Task: estimate the HISS result for an O vacancy with added 2 F near the interface of amorphous Al2O3 on SnO(001) (1.1 Å from interface 1 on the amorphous Al2O3 side) (remark: one site in one model; shallow levels aren't counted).
Answer: stable charge state across the SnO band gap 0.00 e